Calculated properties

We ran HSE06 on tetragonal Fe₅CoPd₂Ni₂ [P4/mmm] (-1% biaxial strain in the (001) plane) (remark: doubtful: it relaxed to a cell whose proportions differ from the given one's by over 8%) and found that its theoretical band gap is 0.0 eV.

We ran LDA on orthorhombic SeO₂ (selenious anhydride) [Pmc2₁] (-1% biaxial strain in the (010) plane) and found that its conduction-band effective mass is 1.14 mₑ.

We ran r²SCAN on CrB2 [R-3m] and found that its formation energy per atom is -0.3 eV per atom. As measured, CrB2 (P6/mmm) has a formation enthalpy of -30 kcal/mol, or -0.434 eV/atom (298 K).

When trigonal ordered Sn₀.₁₂₅Ge₀.₈₁₂₅Si₀.₀₆₂₅ [P3m1] is calculated with r²SCAN, the volume per atom is 24 Å3/atom.